1. RbCuZnSe2 (space group Cmme): HISS isotropic aggregate VS 1.359 km s⁻¹, θD from the mean sound velocity 152.0 K
2. Rh2PtCoAl4 (space group R-3m, no. 166): HSE06 isotropic aggregate VS 3.376 km s⁻¹, θD from the mean sound velocity 473.5 K
3. Ag3VS2Te2 (space group Cmm2): PBEsol isotropic aggregate VS 1.475 km s⁻¹, θD from the mean sound velocity 162.8 K
4. Al4PAs3 (space group R3m, no. 160): PBEsol isotropic aggregate VS 3.474 km s⁻¹, θD from the mean sound velocity 409.1 K
5. TiZnIr2 (space group P4/mmm, no. 123): PBEsol isotropic aggregate VS 2.481 km s⁻¹, θD from the mean sound velocity 344.9 K
6. SrCa3Sb4N4 (space group Cm, no. 8): PET-OMAD-S (machine-learned potential) isotropic aggregate VS 2.514 km s⁻¹, θD from the mean sound velocity 301.7 K
7. GaAl6As7 (space group R3m, no. 160): PBEsol isotropic aggregate VS 3.193 km s⁻¹, θD from the mean sound velocity 372.7 K
8. V3InO6 (space group R3): PBEsol isotropic aggregate VS 3.316 km s⁻¹, θD from the mean sound velocity 508.3 K